Simulation summary

| formula | space group | case | functional | result |
|---|---|---|---|---|
| Nb4 Pt3 Rh1 | P4/mmm, tetragonal | - | r2SCAN | N(E) within ~0.4 eV of EF 0.666 states/eV per atom |
| Sb1 Ta1 Ti2 | P42/mmc, tetragonal | neutral Ta-on-Sb antisite defect (Ta_Sb), 32 atoms per supercell | mTASK | N(E) within ~0.4 eV of EF 1.010 states/eV per atom |
| ordered PuSe0.25S0.75 | Pm-3m, cubic | neutral missing Se atom (V_Se), 32 atoms per supercell | r2SCAN | N(E) within ~0.4 eV of EF 1.232 states/eV per atom; degree of spin polarisation around EF 75.16 %; total magnetization of the cell 91.5 μ_B; highest spin magnetic moment among all atomic sites 5.119 μ_B |
| TaWMo2C4 | P3m1 | P substituting for C (next to 3 Ta and 3 W), 1 in 16 | HSE12 | N(E) within ~0.4 eV of EF 0.215 states/eV per atom |
| Mo1 Se3 Te1 Zr1 | P3m1, trigonal | Sb dopant on a Se site (Sb_Se) (site 2 of 3), substituted fraction x = 1/12 | r2SCAN+rVV10 | N(E) within ~0.4 eV of EF 0.478 states/eV per atom |
| La4SbSe2S | Imma | - | PBEsol | N(E) within ~0.4 eV of EF 0.528 states/eV per atom |
| S1 Si1 U1 | P4/nmm, tetragonal | - | HSE06 | N(E) within ~0.4 eV of EF 0.287 states/eV per atom; degree of spin polarisation around EF 25.68 %; highest spin magnetic moment among all atomic sites 1.820 μ_B |
| Ga2 La1 Ru2 | I4/mmm, tetragonal | Pt dopant on a Ru site (Pt_Ru), substituted fraction x = 1/10 | PBEsol | N(E) within ~0.4 eV of EF 0.686 states/eV per atom |
| Al2 Ni1 Ti1 | P4/mmm, tetragonal | - | r2SCAN | N(E) within ~0.4 eV of EF 0.516 states/eV per atom |
| Ca6 Mg2 N1 | Fm-3m, cubic | - | PBEsol | N(E) within ~0.4 eV of EF 0.833 states/eV per atom |
| Hf5 N2 | P-1, triclinic | Bi dopant on a Hf site (Bi_Hf) (site 3 of 3), substituted fraction x = 1/20 | r2SCAN+D3(BJ)-ATM+SOC | N(E) within ~0.4 eV of EF 0.515 states/eV per atom |
| Te3 Ti1 Zr1 | P21/m, monoclinic | - | r2SCAN | N(E) within ~0.4 eV of EF 0.634 states/eV per atom |
| As8 Au3 Ni1 | R-3, rhombohedral | neutral missing As atom (V_As) (next to 1 As, 2 Au and 1 Ni), 24 atoms per supercell | SCAN+rVV10 | N(E) within ~0.4 eV of EF 0.408 states/eV per atom |
| 1T-PtSe2 | P-3m1 | Lu substituting for Pt, 1 in 9 | OFR2 | N(E) within ~0.4 eV of EF 0.235 states/eV per atom |
| Ag5Se | P-62m | neutral Ag vacancy (next to 9 Ag and 3 Se), 36-atom cell | r2SCAN | N(E) within ~0.4 eV of EF 0.207 states/eV per atom |
| Au1 Ga3 Ni4 | P4/mmm, tetragonal | neutral Au-on-Ni antisite defect (Au_Ni), 32 atoms per supercell | HSE06 | N(E) within ~0.4 eV of EF 0.348 states/eV per atom |